Computed values

formula & system & method & remark & E(TS) − E(adsorbed reactants) [eV] & TS energy relative to isolated reactants [eV] & reverse activation energy relative to the adsorbed products [eV] \\
\hline
a-SiO$_{2}$ surface at a coverage of 4.1 Si-CH$_{3}$ nm⁻² & etch step (*O)2Si(CH3)2 + HF(g) + HF(g) → (*O)2SiF(CH3) + CH4(g) + HF(g) (HF replacing CH3, with a second HF as the proton's relay), at the Si atom initially bonded to two O (1.64, 1.65 Å) and two C (1.84, 1.85 Å), 1.85 Å bond cleaved, 1.45 nm² surface cell & RPBE//r2SCAN+rVV10 & r2SCAN+rVV10 missed its lab check on barriers; may include the release of crowding strain; one patch of a glass that a learned potential made; one site of one small amorphous model & 2.24 & 1.83 & 3.32 \\